First-principles data

1. olivine-type Mg2SiSe4: diffusion Monte Carlo on cohesion (with LDA's fixed nodes, against r2SCAN) DMC correction to the cohesive energy 0.02 eV per atom
2. AsSeI (No. 14): the RPA on formation and cohesion (on r2SCAN's orbitals) E_coh (RPA) 2.31 eV per atom, E_f (RPA) -0.187 eV per atom
3. Ba3Ti3O8 (No. 12): r2SCAN (remark: the magnetic order is undecided) magnetic moment 0.14 μB per atom
4. Sc5MgCo4 (No. 166), (01-15) face: r2SCAN work function φ 3.01 eV